Simulation summary

PBEsol ΔSCF on r²SCAN geometries run on gallium arsenide, Zn at the Ga position next to Si at the Ga position, charge 0, atom: As with 1 Si at 2.37 Å, 2 Ga at 2.47 Å and 1 Zn at 2.48 Å, 2.4 Å from the defect (remark: such values missed their lab check; one k-point can split like atoms by about 0.3 eV) finished: As 3d XPS chemical shift relative to the defect-free host = 0.09 eV
PBEsol ΔSCF on HSE06 geometries run on Al2O3/As-terminated In0.5Ga0.5As(001), As atom (bonded to 1 H at 1.50 Å, 1 Al at 2.45 Å, 1 Ga at 2.52 Å and 1 In at 2.65 Å; bonded to the added H; 1.4 Å into the In0.5Ga0.5As from the interface) at a regular As-As bond with added 2 H (charge 0; 1.2 Å into the In0.5Ga0.5As from the interface) in a stack (remark: atoms' shifts narrowly missed their lab check; one small model of the interface; the alloy is an ordered stand-in; atoms move off their sites) finished: ΔEB(As 3d) with respect to the mean EB inside the In0.5Ga0.5As without the defect = 0.27 eV, As 3d binding energy shift due to initial-state effects, relative to the line averaged over the In0.5Ga0.5As interior before the defect is introduced = -0.10 eV, final-state contribution to the As 3d binding-energy shift relative to the mean line inside defect-free In0.5Ga0.5As = 0.37 eV